Computed values

According to DFT (r2SCAN), Ca2PdPt3Al4 (space group P-4m2, #115) has a DOS at E_F with SOC of 0.41 per eV per atom.

According to DFT (r2SCAN), GdPt3 (space group Pm-3m) has a DOS at E_F with SOC of 0.74 per eV per atom.

At the DFT (r2SCAN) level, Cu2TiSn (space group Pmmn, #59) shows a DOS at E_F with SOC of 0.60 per eV per atom.

At the DFT (r2SCAN) level, Nb2PtAu (space group P4/mmm) shows a DOS at E_F with SOC of 0.65 per eV per atom.

According to DFT (r2SCAN), HfRuGa5 (space group P4/mmm) has a DOS at E_F with SOC of 0.36 per eV per atom.

At the r2SCAN+rVV10 level, ThTcI (space group R-3m, #166) shows a DOS at E_F with SOC of 0.63 per eV per atom.

At the DFT (r2SCAN) level, NiPt (space group Pmc21, #26) shows a DOS at E_F with SOC of 1.09 per eV per atom and a SOC-corrected cohesive energy of 4.94 eV atom⁻¹.

At the DFT (r2SCAN) level, Ca2PtCu3Ga4 (space group P-4m2, #115) shows a DOS at E_F with SOC of 0.41 per eV per atom.

According to DFT (r2SCAN), CaHf4N5 (space group R-3m) has a DOS at E_F with SOC of 0.26 per eV per atom and a SOC-corrected cohesive energy of 6.87 eV atom⁻¹.

At the DFT (r2SCAN) level, Hf2CuAuGa2 (space group P3m1, #156) shows a DOS at E_F with SOC of 0.24 per eV per atom.

According to DFT (r2SCAN), Pd8PtSb2 (space group Immm, #71) has a DOS at E_F with SOC of 0.54 per eV per atom.

According to DFT (r2SCAN), CaCu4Sn2 (space group I4/mcm, #140) has a DOS at E_F with SOC of 0.28 per eV per atom.